Compound  System  Theory  Remark  Electronic energy change of the reaction, ΔE [eV]  Reaction free energy ΔG(T = 200 °C, pi = 1 bar for each gas) [eV]  Reaction free energy ΔG(T = 300 °C, pi = 1 bar for each gas) [eV]  Reaction free energy ΔG(T = 400 °C, pi = 1 bar for each gas) [eV]
reaction Ir(acac)3(g) + 9 HCOOH(g) → Ir(s) + 24 CO(g) + 39/2 H2(g)  acac: acetylacetonate  r²SCAN+rVV10//rev-vdW-DF2  this method missed its lab check, putting depositions too far uphill  34.09  6.29  1.60  -3.11
reaction RhCp(CO)2(g) → Rh(s) + 5/2 C2H2(g) + 2 CO(g)  -  rev-vdW-DF2  this method missed its lab check, putting depositions too far uphill  6.61  3.69  3.15  2.61
reaction MoOCl4(g) + 4/3 Al(CH3)3(g) → Mo(s) + 4/3 AlCl3(g) + CO(g) + 3/2 H2(g) + 3 CH3(g)  -  rev-vdW-DF2  this method missed its lab check, putting depositions too far uphill  4.24  0.90  0.32  -0.26
reaction Ru(CH3)Cp(CO)2(g) + chd(g) → Ru(s) + C6H6(g) + CpH(g) + 2 CO(g) + CH4(g)  chd: 1,3-cyclohexadiene  rev-vdW-DF2  this method missed its lab check, putting depositions too far uphill  0.77  -1.40  -1.81  -2.21
reaction TaF5(g) + 13/2 SiH2I2(g) → TaSi2(s) + 5/4 SiF4(g) + 13/4 SiI4(g) + 13/2 H2(g)  -  RPBE//rev-vdW-DF2  this method missed its lab check, putting depositions too far uphill  -1.46  -2.58  -2.78  -3.00
gas-to-solid reaction forming one NiSi2(s) from Ni(CH2CHCH2)2(g) and 2 SiH3N(CH3)2(g), with 2 CH3NCH2(g), 3 C2H2(g) and 6 H2(g) as by-products  -  rev-vdW-DF2  this method missed its lab check, putting depositions too far uphill  7.73  1.66  0.61  -0.45
reaction 5/13 Al3Ta(s) + AlH(CH3)2(g) → 7/13 Al4C3(s) + 5/13 TaC(s) + 7/2 H2(g)  -  RPBE//rev-vdW-DF2  this method missed its lab check, putting depositions too far uphill  0.49  -0.95  -1.15  -1.34
reaction 3/2 RhSi(s) + Rh(C2H4)2Cp(g) → 1/2 Rh5Si3(s) + 23/4 C(s) + 13/4 CH4(g)  -  RPBE//rev-vdW-DF2  this method missed its lab check, putting depositions too far uphill  -4.54  -5.87  -6.13  -6.37